Simulation summary

Ir2CuZn (C2/m) | AM05 | calculated band-gap energy: 0.00 eV
SrSbO2Cl (Cmcm) | MACE-MPA-0 (machine-learned potential) | G_VRH: 24.79 GPa | E_Hill: 63.08 GPa | Poisson's ratio from the Hill-averaged bulk and shear moduli: 0.272 | polycrystalline longitudinal sound velocity: 4.105 km s⁻¹ | transverse acoustic velocity vT in polycrystalline form: 2.297 km s⁻¹ | elastic Debye temperature θD: 282.5 K
EuAgTeF (P4/nmm), using the EuAgSeF cell parameters | DFT (PBEsol) | average nearest-neighbor distance: 2.617 Å | mean distance between the tellurium site and the 4 closest atoms: 2.792 Å
NaAuBaTeSe (P2) | optPBE-vdW | cell volume per atom: 33.5 Å^3/atom
Sc2TiN2 (Immm) | PET-OMat-S (machine-learned potential) | G_VRH: 86.38 GPa | E_Hill: 218.2 GPa | Poisson's ratio from the Hill-averaged bulk and shear moduli: 0.263 | polycrystalline longitudinal sound velocity: 8.005 km s⁻¹ | transverse acoustic velocity vT in polycrystalline form: 4.540 km s⁻¹ | elastic Debye temperature θD: 636.9 K
InN, +3.6% shear, axes [1-100] and [11-20] | r2SCAN meta-GGA | elastic strain energy: 3.596 meV/atom | shearing stress (τ): 2.032 GPa
Cd4Al2AsPN8 (Pm) | PET-OMat-S (machine-learned potential) | enthalpy of formation: -0.27 eV/atom
SrInGeH (P3m1) | GW (G₀W₀@HSE06) | calculated band-gap energy: 1.07 eV